Computed values

Crystal  Case  Method  Remark  Largest change in d(C–H) from the free to the adsorbed molecule [Å]
Cp2Ru on the clean RuAl(110) surface  non-dissociative adsorption, θ = 1.00 nm⁻²  r2SCAN+rVV10  partly dissociated, with a bond stretched by over 18%; at best metastable, as a reacted form is lower in r2SCAN+rVV10  0.029